Computed values

## amorphous SiO2 surface bearing 4.1 OH groups per nm², reaction OH* + BuPO3H2 → O2P(OH)Bu* + H2O (BuPO3H2 = butylphosphonic acid), surface cell area 1.45 nm², p = 10 Pa
transition-state theory on r²SCAN+rVV10 results
remark: this method missed its lab check on sticking probabilities; one patch of a glass that a learned potential made; the slab has a lower form
log10 of the site-normalized net reaction rate in s⁻¹ at 150 °C, with competing channels neglected: 0.5
log10 of the site-normalized net reaction rate in s⁻¹ at 250 °C, with competing channels neglected: 1.2
log10 of the site-normalized net reaction rate in s⁻¹ at 350 °C, with competing channels neglected: 0.3
log10 of the site-normalized net reaction rate in s⁻¹ at 450 °C, with competing channels neglected: -0.4